First-principles data

* non-crystalline InGaZnO4, O atom (bonded to 1 Ga and 2 Zn; 2.82 Å from the defect) at an O vacancy (charge 0; the missing O was bonded to 1 In, 1 Ga and 1 Zn; nearest metals In at 1.4 Å, Ga at 1.6 Å, Zn at 2.3 Å, Zn at 2.8 Å and Zn at 3.0 Å): r2SCAN (remark: such values missed their lab check; a learned potential made the glass) ¹⁷O quadrupolar coupling constant C_Q 2.98 MHz, ηQ 0.51